First-principles data

## orthorhombic Ni1 P1 S1 (#31)
DFT (r2SCAN) results
3d-projected electron count per Ni site in the occupied bands: 8.7
centre of gravity of the occupied Ni 3d states with respect to the Fermi energy: -3.10 eV
3p-projected electron count per P site in the occupied bands: 3.4
centre of gravity of the occupied P 3p states with respect to the Fermi energy: -4.75 eV
3p-projected electron count per S site in the occupied bands: 4.5
centre of gravity of the occupied S 3p states with respect to the Fermi energy: -4.97 eV

## tetragonal Mg1 Zn2 Zr1 (#123)
DFT (r2SCAN) results
incompressibility: 89 GPa